DFT results

CsRbSrSnO<sub>4</sub> in I-4
functional: HSE
calculated smallest direct gap: 4.19 eV
theoretical density: 4.46 g/cm3
E<sub>hull</sub> (compound itself excluded from the hull): 28 meV per atom

CrNb<sub>4</sub>V<sub>2</sub>SiO<sub>20</sub> in Pm
functional: HSE
calculated smallest direct gap: 2.84 eV
calculated E<sub>g</sub>^SOC: 2.80 eV

Fe<sub>2</sub>Ti<sub>3</sub>O<sub>9</sub> in C2/c
functional: HSE
calculated smallest direct gap: 3.62 eV

GeSi<sub>2</sub> in Cmcm
functional: HSE
calculated smallest direct gap: 1.24 eV
calculated E<sub>g</sub>^SOC: 0.78 eV

K<sub>3</sub>Cu<sub>3</sub>Sb<sub>2</sub> in R-3m
functional: HSE
calculated smallest direct gap: 1.82 eV
calculated E<sub>g</sub>^SOC: 1.81 eV

K<sub>2</sub>AlICl<sub>4</sub> in Pbcm
functional: HSE
calculated smallest direct gap: 4.25 eV

Al14Si3N18 in P3m1
functional: HSE
calculated smallest direct gap: 4.48 eV

CsAl2SbTe2 in P-4m2
functional: HSE06+D3
calculated smallest direct gap: 1.79 eV
calculated E<sub>g</sub>^SOC: 1.56 eV
theoretical density: 4.81 g/cm3
E<sub>hull</sub> (compound itself excluded from the hull): 32 meV per atom

CsRa<sub>3</sub>TaO<sub>6</sub> in R-3c
functional: HSE
calculated smallest direct gap: 4.25 eV

SrCoAs in P2<sub>1</sub>3
functional: HSE
calculated smallest direct gap: 1.44 eV
calculated E<sub>g</sub>^SOC: 1.21 eV

Ba4V2O8Te in C2/m
functional: r²SCAN
calculated smallest direct gap: 1.90 eV

Tl<sub>2</sub>ZnTe<sub>2</sub> in P4<sub>2</sub>/mcm
functional: HSE
calculated smallest direct gap: 1.41 eV